With r2SCAN, we obtain for the Sc-Pd-In compound Sc2Pd2In in P4/mbm a theoretical Eg of 0.00 eV.
Calculations on LiCeZrN3 in P21/m with r2SCAN yield a theoretical Eg of 1.31 eV.
With r2SCAN, we obtain for the La-Ag-In compound LaAgIn2 in I4/mmm a theoretical Eg of 0.00 eV.
Calculations on SrPb2Br6 in R-3m with HSE06 yield a theoretical Eg of 3.33 eV.
When BaCu2SnSe3S (P31) is measured, the band gap is 1.55 eV. Calculations on BaCu2SnSe3S in P1 with HSE06 yield a theoretical Eg of 1.75 eV.
With HSE06, we obtain for KNpVO6 (potassium neptunium vanadium oxide) in C2 a theoretical Eg of 3.64 eV.
With HSE06, we obtain for Cs2KNpO5 (cesium potassium neptunium oxide) in Immm a theoretical Eg of 3.04 eV.
Calculations on K3Sr2PdO6 in C2/m with HSE06 yield a theoretical Eg of 0.64 eV.